* NbW3 in Fm-3m: PBEsol elastic stiffness constant C44 115.8 GPa, polycrystalline Poisson's ratio ν (Hill average) 0.304, polycrystalline longitudinal elastic wave velocity v_l 5.259 km s⁻¹, shear sound speed (polycrystalline) 2.793 km s⁻¹, elastic-constant Debye temperature T_D 368.4 K
* cubic AgAuCaIn in F-43m, #216: SG4 elastic stiffness constant C44 33.29 GPa, polycrystalline Poisson's ratio ν (Hill average) 0.361, polycrystalline longitudinal elastic wave velocity v_l 3.319 km s⁻¹, shear sound speed (polycrystalline) 1.548 km s⁻¹, elastic-constant Debye temperature T_D 189.1 K
* K4CdP2 in R-3m: PBEsol elastic stiffness constant C44 5.81 GPa, polycrystalline Poisson's ratio ν (Hill average) 0.288, polycrystalline longitudinal elastic wave velocity v_l 3.624 km s⁻¹, shear sound speed (polycrystalline) 1.976 km s⁻¹, elastic-constant Debye temperature T_D 200.4 K
* Ti6Sn2Pt in P-62m: PET-OMat-S (machine-learned potential) elastic stiffness constant C44 65.67 GPa, frequency of the highest optical mode at Γ in the computed cell 278.5 1/cm, polycrystalline Poisson's ratio ν (Hill average) 0.323, polycrystalline longitudinal elastic wave velocity v_l 5.003 km s⁻¹, shear sound speed (polycrystalline) 2.558 km s⁻¹, elastic-constant Debye temperature T_D 323.6 K
* cubic H6Na2Pd in Fm-3m, #225: PBEsol elastic stiffness constant C44 17.03 GPa, polycrystalline Poisson's ratio ν (Hill average) 0.225, polycrystalline longitudinal elastic wave velocity v_l 4.024 km s⁻¹, shear sound speed (polycrystalline) 2.398 km s⁻¹, elastic-constant Debye temperature T_D 360.3 K
* tetragonal Ru3Si2Zn in P4/mmm, #123: PET-MAD-S 1.6 (machine-learned potential) elastic stiffness constant C44 105.2 GPa, polycrystalline Poisson's ratio ν (Hill average) 0.278, polycrystalline longitudinal elastic wave velocity v_l 6.215 km s⁻¹, shear sound speed (polycrystalline) 3.446 km s⁻¹, elastic-constant Debye temperature T_D 490.4 K
* rhombohedral S4Se2Sn3 in R3, #146: MACE-MPA-0+D3(BJ) (machine-learned potential) elastic stiffness constant C44 11.63 GPa, polycrystalline Poisson's ratio ν (Hill average) 0.240
* tetragonal AgY3Zn2 in P4/mmm, #123: PET-OMAD-S (machine-learned potential) elastic stiffness constant C44 39.01 GPa, polycrystalline Poisson's ratio ν (Hill average) 0.303, polycrystalline longitudinal elastic wave velocity v_l 3.992 km s⁻¹, shear sound speed (polycrystalline) 2.124 km s⁻¹, elastic-constant Debye temperature T_D 251.3 K
* Ba4HfRu3O12 in R-3m: MACE-MPA-0 (machine-learned potential) elastic stiffness constant C44 23.51 GPa, polycrystalline Poisson's ratio ν (Hill average) 0.338, polycrystalline longitudinal elastic wave velocity v_l 4.806 km s⁻¹, shear sound speed (polycrystalline) 2.379 km s⁻¹, elastic-constant Debye temperature T_D 325.8 K
* rhombohedral CoF6MgNa2 in R3, #146: HSE06 elastic stiffness constant C44 38.72 GPa, maximum local spin moment 2.736 μB, polycrystalline Poisson's ratio ν (Hill average) 0.297, polycrystalline longitudinal elastic wave velocity v_l 6.014 km s⁻¹, shear sound speed (polycrystalline) 3.232 km s⁻¹, elastic-constant Debye temperature T_D 470.4 K
* tetragonal AlInS4Sr in P4/nbm, #125: HISS elastic stiffness constant C44 16.13 GPa, polycrystalline Poisson's ratio ν (Hill average) 0.263, polycrystalline longitudinal elastic wave velocity v_l 4.404 km s⁻¹, shear sound speed (polycrystalline) 2.496 km s⁻¹, elastic-constant Debye temperature T_D 281.7 K
* InSn3Se4 in P4/mmm: PET-OMat-S (machine-learned potential) elastic stiffness constant C44 11.30 GPa, polycrystalline Poisson's ratio ν (Hill average) 0.306, polycrystalline longitudinal elastic wave velocity v_l 3.519 km s⁻¹, shear sound speed (polycrystalline) 1.862 km s⁻¹, elastic-constant Debye temperature T_D 205.5 K
* hexagonal Fe6MgP4 in P-6m2, #187: SevenNet-0 (machine-learned potential) elastic stiffness constant C44 64.72 GPa, polycrystalline Poisson's ratio ν (Hill average) 0.389
* tetragonal Co2PtTi in P4/mmm, #123: EAM (force field) elastic stiffness constant C44 100.5 GPa, polycrystalline Poisson's ratio ν (Hill average) 0.356
* tetragonal Fe2Ni2PdPt in P4/mmm, #123: PET-OMat-S (machine-learned potential) elastic stiffness constant C44 102.5 GPa, polycrystalline Poisson's ratio ν (Hill average) 0.294, polycrystalline longitudinal elastic wave velocity v_l 4.769 km s⁻¹, shear sound speed (polycrystalline) 2.576 km s⁻¹, elastic-constant Debye temperature T_D 365.6 K
* rhombohedral CHf2Zn in R-3m, #166: PET-MAD-S 1.6 (machine-learned potential) elastic stiffness constant C44 79.68 GPa, polycrystalline Poisson's ratio ν (Hill average) 0.201, polycrystalline longitudinal elastic wave velocity v_l 4.602 km s⁻¹, shear sound speed (polycrystalline) 2.816 km s⁻¹, elastic-constant Debye temperature T_D 367.1 K
* rhombohedral Cr2HfN4V in R3m, #160: PET-OMat-S (machine-learned potential) elastic stiffness constant C44 87.24 GPa, polycrystalline Poisson's ratio ν (Hill average) 0.294, polycrystalline longitudinal elastic wave velocity v_l 6.263 km s⁻¹, shear sound speed (polycrystalline) 3.383 km s⁻¹, elastic-constant Debye temperature T_D 529.0 K
* rhombohedral ordered MgSe0.5Te0.5 in R-3m, #166: MACE-MPA-0 (machine-learned potential) elastic stiffness constant C44 30.82 GPa, polycrystalline Poisson's ratio ν (Hill average) 0.254, polycrystalline longitudinal elastic wave velocity v_l 4.566 km s⁻¹, shear sound speed (polycrystalline) 2.623 km s⁻¹, elastic-constant Debye temperature T_D 302.5 K
* trigonal BaCa2MgO8Si2 in P-3, #147: PBEsol elastic stiffness constant C44 63.32 GPa, polycrystalline Poisson's ratio ν (Hill average) 0.262, polycrystalline longitudinal elastic wave velocity v_l 6.885 km s⁻¹, shear sound speed (polycrystalline) 3.908 km s⁻¹, elastic-constant Debye temperature T_D 560.5 K
* tetragonal Ag3Al3Cu in I4mm, #107: MACE-MPA-0 (machine-learned potential) (remark: doubtful: it relaxed to a cell whose proportions differ from the given one's by over 8%) elastic stiffness constant C44 18.10 GPa, polycrystalline Poisson's ratio ν (Hill average) 0.401, polycrystalline longitudinal elastic wave velocity v_l 3.942 km s⁻¹, shear sound speed (polycrystalline) 1.605 km s⁻¹, elastic-constant Debye temperature T_D 215.4 K
* tetragonal Sb5ScY4 in I4/m, #87: SevenNet-l3i5 (machine-learned potential) elastic stiffness constant C44 15.27 GPa, polycrystalline Poisson's ratio ν (Hill average) 0.301, polycrystalline longitudinal elastic wave velocity v_l 4.122 km s⁻¹, shear sound speed (polycrystalline) 2.201 km s⁻¹, elastic-constant Debye temperature T_D 238.1 K
* trigonal AlC3Mo2Ti2 in P3m1, #156: SevenNet-0 (machine-learned potential) elastic stiffness constant C44 66.74 GPa, polycrystalline Poisson's ratio ν (Hill average) 0.332
* trigonal ordered Cs0.5Na0.5Li2Bi in P3m1, #156: PET-MAD-S 1.6+D3(BJ) (machine-learned potential) elastic stiffness constant C44 4.38 GPa, frequency of the highest optical mode at Γ in the computed cell 375.6 1/cm, polycrystalline Poisson's ratio ν (Hill average) 0.229
* BaAuZn2Si in I4mm: PET-OMat-S (machine-learned potential) elastic stiffness constant C44 31.84 GPa, polycrystalline Poisson's ratio ν (Hill average) 0.309, polycrystalline longitudinal elastic wave velocity v_l 3.507 km s⁻¹, shear sound speed (polycrystalline) 1.842 km s⁻¹, elastic-constant Debye temperature T_D 218.7 K
* tetragonal CrV5W2 in I4/mmm, #139: MACE-MPA-0 (machine-learned potential) elastic stiffness constant C44 40.38 GPa, polycrystalline Poisson's ratio ν (Hill average) 0.388, polycrystalline longitudinal elastic wave velocity v_l 5.730 km s⁻¹, shear sound speed (polycrystalline) 2.449 km s⁻¹, elastic-constant Debye temperature T_D 342.8 K
* rhombohedral BaRhZn2 in R3m, #160: PET-OMat-S (machine-learned potential) elastic stiffness constant C44 7.97 GPa, polycrystalline Poisson's ratio ν (Hill average) 0.345, polycrystalline longitudinal elastic wave velocity v_l 3.277 km s⁻¹, shear sound speed (polycrystalline) 1.593 km s⁻¹, elastic-constant Debye temperature T_D 183.2 K
* tetragonal Cu2IrNi in P4mm, #99: SevenNet-l3i5 (machine-learned potential) elastic stiffness constant C44 84.76 GPa, polycrystalline Poisson's ratio ν (Hill average) 0.331, polycrystalline longitudinal elastic wave velocity v_l 4.229 km s⁻¹, shear sound speed (polycrystalline) 2.128 km s⁻¹, elastic-constant Debye temperature T_D 305.9 K
* tetragonal C5Ta3Zr2 in I4/mmm, #139: MACE-MPA-0 (machine-learned potential) elastic stiffness constant C44 191.2 GPa, polycrystalline Poisson's ratio ν (Hill average) 0.234, polycrystalline longitudinal elastic wave velocity v_l 7.446 km s⁻¹, shear sound speed (polycrystalline) 4.386 km s⁻¹, elastic-constant Debye temperature T_D 634.2 K
* hexagonal ordered BaAgAs0.5Sb0.5 in P-6m2, #187: PET-MAD-S 1.6+D3(BJ) (machine-learned potential) elastic stiffness constant C44 30.62 GPa, polycrystalline Poisson's ratio ν (Hill average) 0.228, polycrystalline longitudinal elastic wave velocity v_l 3.722 km s⁻¹, shear sound speed (polycrystalline) 2.209 km s⁻¹, elastic-constant Debye temperature T_D 236.6 K
* hexagonal GeNbPt in P-6m2, #187: SevenNet-l3i5 (machine-learned potential) elastic stiffness constant C44 38.68 GPa, polycrystalline Poisson's ratio ν (Hill average) 0.461, polycrystalline longitudinal elastic wave velocity v_l 4.086 km s⁻¹, shear sound speed (polycrystalline) 1.100 km s⁻¹, elastic-constant Debye temperature T_D 146.6 K
* rhombohedral B2GaLuO6 in R-3, #148: SevenNet-l3i5 (machine-learned potential) elastic stiffness constant C44 70.88 GPa, polycrystalline Poisson's ratio ν (Hill average) 0.294
* MoFeRhNi in I-4m2: PET-OMat-S (machine-learned potential) elastic stiffness constant C44 128.4 GPa, polycrystalline Poisson's ratio ν (Hill average) 0.297, polycrystalline longitudinal elastic wave velocity v_l 5.788 km s⁻¹, shear sound speed (polycrystalline) 3.110 km s⁻¹, elastic-constant Debye temperature T_D 439.6 K